## GeSi<sub>3</sub>C<sub>3</sub>Sn (space group Pmm2, No. 25)
DFT-r2SCAN results
ΔE<sub>f</sub>: 0.21 eV per atom

## B1 HfN
DFT-PBE results
ΔE<sub>f</sub>: -1.68 eV per atom
observed: formation enthalpy -371 kJ/mol

## Li<sub>2</sub>PdGa (space group F-43m, No. 216)
DFT-PBE results
ΔE<sub>f</sub>: -0.54 eV per atom

## SnGeSe<sub>2</sub> (space group P2<sub>1</sub>/m, No. 11), sheet, 1 layer
DFT-PBEsol results
remark: doubtful: it includes the strain energy of another functional's geometry
ΔE<sub>f</sub>: -0.28 eV per atom

## La<sub>2</sub>O<sub>2</sub>Se (space group P-3m1, No. 164)
SevenNet-0+D3(BJ) (machine-learned potential) results
ΔE<sub>f</sub>: -3.21 eV per atom

## Nb<sub>3</sub>W<sub>5</sub> (space group Im-3m, No. 229)
MACE-MPA-0 (machine-learned potential) results
ΔE<sub>f</sub>: -0.05 eV per atom

## Al<sub>5</sub>GaP<sub>3</sub>As<sub>3</sub> (space group P31m, No. 157)
rSCAN results
remark: doubtful: it includes the strain energy of another functional's geometry
ΔE<sub>f</sub>: -0.65 eV per atom

## TiAl (space group C2/m, No. 12)
DFT-PBE results
remark: doubtful: it includes the strain energy of another functional's geometry
ΔE<sub>f</sub>: -0.34 eV per atom
observed: TiAl (P4/mmm): formation enthalpy -17.4 kcal/mol (298 K)

## Mg<sub>2</sub>Zn<sub>2</sub>SiGeO<sub>8</sub> (space group Imm2, No. 44)
SevenNet-l3i5 (machine-learned potential) results
ΔE<sub>f</sub>: -2.12 eV per atom

## Na3Sc3Ag6As4P2 (space group P321)
DFT-PBE results
ΔE<sub>f</sub>: -0.55 eV per atom

## Ga<sub>2</sub>AlSb<sub>3</sub> (space group Cm, No. 8)
DFT-r2SCAN results
remark: doubtful: it includes the strain energy of another functional's geometry
ΔE<sub>f</sub>: -0.23 eV per atom

## HfTi<sub>2</sub>Ta<sub>2</sub>NbN<sub>6</sub> (space group Pmm2, No. 25)
DFT-r2SCAN results
ΔE<sub>f</sub>: -1.50 eV per atom

## Hf2NbZr2N5 (space group C2/m)
DFT-PBE results
ΔE<sub>f</sub>: -1.63 eV per atom

## LiBiHf<sub>2</sub>O<sub>6</sub> (space group R3, No. 146)
LAK results
remark: doubtful: it includes the strain energy of another functional's geometry
ΔE<sub>f</sub>: -2.99 eV per atom

## Au<sub>2</sub>In<sub>3</sub>Sn (space group R3m, No. 160)
DFT-PBEsol results
ΔE<sub>f</sub>: -0.23 eV per atom

## HfPtS<sub>2</sub>Te<sub>2</sub> (space group Pm, No. 6), sheet, 1 layer
PET-OMAD-S (machine-learned potential) results
remark: doubtful: it includes the strain energy of another functional's geometry
ΔE<sub>f</sub>: -0.71 eV per atom